Rb4AmO4 (C2/m) / r2SCAN / net magnetic moment μ: 0.6 μB/atom